Simulation summary

HSE06@PBE predicts that MgZnSiO4 [C2/m, No. 12] has a calculated VBM–CBM gap of 5.32 eV.
PBEsol gives a (100)-oriented surface of hafnium iridium silicide (HfIrSi2) [Pmn21, No. 31] (12.1 Å slab) a work function of 4.55 eV.